Calculated properties

With SevenNet-0 (machine-learned potential), we obtain for W2Cu [P-3m1] a c44 of 30.47 GPa, a ν (Hill average) of 0.431, an isotropic aggregate V_P of 4.358 km s⁻¹, a transverse sound velocity v_t of the polycrystalline aggregate of 1.517 km s⁻¹ and a θ_D from elastic constants of 208.1 K.
Calculations on scheelite-type strontium molybdate [I4_1/a, tetragonal] with DFT (r2SCAN) yield a c44 of 36.45 GPa, a maximum zone-centre phonon frequency ω_max of the modelled cell of 896.8 cm-1, a ν (Hill average) of 0.290, an isotropic aggregate V_P of 5.091 km s⁻¹, a transverse sound velocity v_t of the polycrystalline aggregate of 2.768 km s⁻¹ and a θ_D from elastic constants of 375.5 K. Experimentally, it has a C44 of 35 GPa (tetragonal), a Poisson's ratio of 0.3, a longitudinal speed of sound of 5.079 km/s (Hill average from single-crystal elastic constants, ultrasonic pulse), a transverse speed of sound of 2.83 km/s (298 K, Hill average from single-crystal elastic constants, ultrasonic pulse) and a Debye temperature of 252 K (scheelite, from elastic constants).
With HSE12s, we obtain for cubic barium hexafluoropalladate (BaPdF6) [Fm-3m, cubic] a c44 of 4.80 GPa and a ν (Hill average) of 0.347.
Calculations on tetragonal Pd2InAl [P4/mmm, tetragonal] with SevenNet-l3i5 (machine-learned potential) yield a c44 of 26.70 GPa, a ν (Hill average) of 0.418, an isotropic aggregate V_P of 3.895 km s⁻¹, a transverse sound velocity v_t of the polycrystalline aggregate of 1.462 km s⁻¹ and a θ_D from elastic constants of 193.8 K.
Calculations on CsAgS [P-6m2] with MACE-MPA-0 (machine-learned potential) yield a c44 of 6.90 GPa, a ν (Hill average) of 0.302, an isotropic aggregate V_P of 2.904 km s⁻¹, a transverse sound velocity v_t of the polycrystalline aggregate of 1.548 km s⁻¹ and a θ_D from elastic constants of 164.7 K.
With PET-MAD-S 1.6 (machine-learned potential), we obtain for NaAuTe [P63mc] (remark: doubtful) a c44 of 5.16 GPa, a ν (Hill average) of 0.352, an isotropic aggregate V_P of 2.640 km s⁻¹, a transverse sound velocity v_t of the polycrystalline aggregate of 1.261 km s⁻¹ and a θ_D from elastic constants of 141.1 K.
Calculations on trigonal YScAlN3 [P3m1, trigonal] with PET-OMAD-S (machine-learned potential) yield a c44 of 116.0 GPa, a ν (Hill average) of 0.250, an isotropic aggregate V_P of 8.393 km s⁻¹, a transverse sound velocity v_t of the polycrystalline aggregate of 4.844 km s⁻¹ and a θ_D from elastic constants of 715.5 K.
Calculations on hexagonal Sr2CuGa3 [P-6m2, hexagonal] with SevenNet-0 (machine-learned potential) yield a c44 of 11.10 GPa, a ν (Hill average) of 0.355, an isotropic aggregate V_P of 3.194 km s⁻¹, a transverse sound velocity v_t of the polycrystalline aggregate of 1.516 km s⁻¹ and a θ_D from elastic constants of 172.6 K.
With DFT (PBEsol), we obtain for tetragonal zircon bismuth vanadate a c44 of 35.32 GPa, a ν (Hill average) of 0.362, an isotropic aggregate V_P of 5.224 km s⁻¹, a transverse sound velocity v_t of the polycrystalline aggregate of 2.429 km s⁻¹ and a θ_D from elastic constants of 335.9 K.
Calculations on cubic ScIrCoAl [F-43m, cubic] with DFT (PBEsol) yield a c44 of 105.3 GPa, a ν (Hill average) of 0.269, an isotropic aggregate V_P of 5.749 km s⁻¹, a transverse sound velocity v_t of the polycrystalline aggregate of 3.230 km s⁻¹ and a θ_D from elastic constants of 445.2 K.
With DFT (PBEsol), we obtain for rhombohedral NaLaLi2Cl6 [R3, rhombohedral] a c44 of 10.27 GPa, a maximum zone-centre phonon frequency ω_max of the modelled cell of 279.2 cm-1, a ν (Hill average) of 0.302, an isotropic aggregate V_P of 3.519 km s⁻¹, a transverse sound velocity v_t of the polycrystalline aggregate of 1.875 km s⁻¹ and a θ_D from elastic constants of 218.6 K.
Calculations on rhombohedral CdHgZn2Se4 [R3m, rhombohedral] with DFT (PBEsol) yield a c44 of 17.10 GPa, a ν (Hill average) of 0.346, an isotropic aggregate V_P of 3.639 km s⁻¹, a transverse sound velocity v_t of the polycrystalline aggregate of 1.767 km s⁻¹ and a θ_D from elastic constants of 201.3 K.
Calculations on tetragonal HgSc2Se4 [P-42m, tetragonal] with PET-OMat-S (machine-learned potential) yield a c44 of 10.02 GPa, a ν (Hill average) of 0.353, an isotropic aggregate V_P of 2.717 km s⁻¹, a transverse sound velocity v_t of the polycrystalline aggregate of 1.295 km s⁻¹ and a θ_D from elastic constants of 138.8 K.
Calculations on cubic Ta2WNb [F-43m, cubic] with DFT (r2SCAN) yield a c44 of 58.39 GPa, a ν (Hill average) of 0.367, an isotropic aggregate V_P of 4.502 km s⁻¹, a transverse sound velocity v_t of the polycrystalline aggregate of 2.063 km s⁻¹ and a θ_D from elastic constants of 267.1 K.
Calculations on tetragonal HfVAl2 [I4/mmm, tetragonal] with PET-MAD-S 1.6 (machine-learned potential) yield a c44 of 99.30 GPa and a ν (Hill average) of 0.346.
Calculations on tetragonal In2AlNAs2 [I-4m2, tetragonal] with PET-OMat-S (machine-learned potential) yield a c44 of 41.40 GPa, a ν (Hill average) of 0.288, an empirical-model Hv of 5.194 GPa, an isotropic aggregate V_P of 4.727 km s⁻¹, a transverse sound velocity v_t of the polycrystalline aggregate of 2.580 km s⁻¹ and a θ_D from elastic constants of 303.4 K.
Calculations on rhombohedral CdPbO3 [R-3, rhombohedral] with DFT (PBEsol) yield a c44 of 29.91 GPa, a ν (Hill average) of 0.362, an isotropic aggregate V_P of 4.473 km s⁻¹, a transverse sound velocity v_t of the polycrystalline aggregate of 2.081 km s⁻¹ and a θ_D from elastic constants of 289.9 K.
With SevenNet-0 (machine-learned potential), we obtain for tetragonal Ti3Zn2In [P4/mmm, tetragonal] a c44 of 34.55 GPa, a ν (Hill average) of 0.387, an isotropic aggregate V_P of 4.704 km s⁻¹, a transverse sound velocity v_t of the polycrystalline aggregate of 2.022 km s⁻¹ and a θ_D from elastic constants of 265.2 K.
Calculations on BaCaHg2Al2 [P-3m1] with SevenNet-l3i5 (machine-learned potential) yield a c44 of 11.81 GPa, a ν (Hill average) of 0.333, an isotropic aggregate V_P of 3.034 km s⁻¹, a transverse sound velocity v_t of the polycrystalline aggregate of 1.517 km s⁻¹ and a θ_D from elastic constants of 166.5 K.
With PET-OMAD-S (machine-learned potential), we obtain for tetragonal SrSc3Zn2 [P4/mmm, tetragonal] a c44 of 29.03 GPa, a ν (Hill average) of 0.251, an isotropic aggregate V_P of 4.358 km s⁻¹, a transverse sound velocity v_t of the polycrystalline aggregate of 2.514 km s⁻¹ and a θ_D from elastic constants of 291.8 K.
With SevenNet-0 (machine-learned potential), we obtain for tetragonal BeGa2SiN4 [I-42m, tetragonal] a c44 of 158.0 GPa, a ν (Hill average) of 0.267, an isotropic aggregate V_P of 8.469 km s⁻¹, a transverse sound velocity v_t of the polycrystalline aggregate of 4.776 km s⁻¹ and a θ_D from elastic constants of 734.2 K.
With PET-MAD-S 1.6 (machine-learned potential), we obtain for rhombohedral SrCaNI [R3m, rhombohedral] a c44 of 27.94 GPa, a ν (Hill average) of 0.234, an isotropic aggregate V_P of 4.496 km s⁻¹, a transverse sound velocity v_t of the polycrystalline aggregate of 2.649 km s⁻¹ and a θ_D from elastic constants of 299.4 K.
Calculations on hexagonal BaPdIn [P-6m2, hexagonal] with hybrid DFT (HSE06) yield a c44 of 11.14 GPa.
With DFT (PBEsol), we obtain for tetragonal ZrTa2Al4 [I4/mmm, tetragonal] a c44 of 93.38 GPa, a ν (Hill average) of 0.226, an isotropic aggregate V_P of 5.917 km s⁻¹, a transverse sound velocity v_t of the polycrystalline aggregate of 3.522 km s⁻¹ and a θ_D from elastic constants of 449.7 K.
With SevenNet-0 (machine-learned potential), we obtain for RuNiIr [I4mm] a c44 of 103.3 GPa, a ν (Hill average) of 0.410, an isotropic aggregate V_P of 5.168 km s⁻¹, a transverse sound velocity v_t of the polycrystalline aggregate of 2.022 km s⁻¹ and a θ_D from elastic constants of 289.5 K.
With PET-OMat-S (machine-learned potential), we obtain for rhombohedral IrNiSi4 [R-3m, rhombohedral] a c44 of 37.33 GPa, a ν (Hill average) of 0.401, an isotropic aggregate V_P of 5.394 km s⁻¹, a transverse sound velocity v_t of the polycrystalline aggregate of 2.189 km s⁻¹ and a θ_D from elastic constants of 302.5 K.
With PET-OMat-S (machine-learned potential), we obtain for Ba2PdSe [R-3m] a c44 of 21.86 GPa, a ν (Hill average) of 0.268, an isotropic aggregate V_P of 3.168 km s⁻¹, a transverse sound velocity v_t of the polycrystalline aggregate of 1.784 km s⁻¹ and a θ_D from elastic constants of 177.9 K.
With PET-OMat-S (machine-learned potential), we obtain for trigonal Pb2CaS3 [P-3m1, trigonal] a c44 of 42.33 GPa, a ν (Hill average) of 0.262, an isotropic aggregate V_P of 4.004 km s⁻¹, a transverse sound velocity v_t of the polycrystalline aggregate of 2.275 km s⁻¹ and a θ_D from elastic constants of 254.3 K.
With SevenNet-0 (machine-learned potential), we obtain for Ti2CO [I41/amd] a c44 of 79.86 GPa, a ν (Hill average) of 0.243, an isotropic aggregate V_P of 7.896 km s⁻¹, a transverse sound velocity v_t of the polycrystalline aggregate of 4.601 km s⁻¹ and a θ_D from elastic constants of 706.6 K.
With PET-OMat-S (machine-learned potential), we obtain for tetragonal In4PAs2Sb [I-42m, tetragonal] a c44 of 33.87 GPa, a ν (Hill average) of 0.273, an empirical-model Hv of 3.787 GPa, an isotropic aggregate V_P of 3.927 km s⁻¹, a transverse sound velocity v_t of the polycrystalline aggregate of 2.195 km s⁻¹ and a θ_D from elastic constants of 233.2 K.
Calculations on cubic HfZrMoAu [F-43m, cubic] with DFT (PBEsol) yield a c44 of 71.68 GPa, an unscreened plasma energy averaged over polarisation directions of 5.002 eV, a ρ_0λ averaged over transport directions of 9.458 10⁻¹⁶ Ω m², a ν (Hill average) of 0.353, an isotropic aggregate V_P of 4.351 km s⁻¹ and a transverse sound velocity v_t of the polycrystalline aggregate of 2.075 km s⁻¹.
Calculations on tetragonal WPd4 [I4/mmm, tetragonal] with hybrid DFT (HSE06) yield a c44 of 99.93 GPa, a ν (Hill average) of 0.324, an isotropic aggregate V_P of 4.786 km s⁻¹, a transverse sound velocity v_t of the polycrystalline aggregate of 2.442 km s⁻¹ and a θ_D from elastic constants of 330.6 K.